Calculated properties

[DD-RSH-CAM] beta-Si3N4 in P63/m, Ir on Si's site: distance from the Ir atom to its nearest neighbour, N (charge -5) = 2.03 Å, displacement of the Ir atom from the lattice site (charge -5) = 0.85 Å